First-principles data

| Formula | Symmetry | Functional | Mean distance from V to its 15 nearest neighbours [Å] |
|---|---|---|---|
| Ta₆TiVCo₄ | Amm2, #38 | r²SCAN | 2.929 |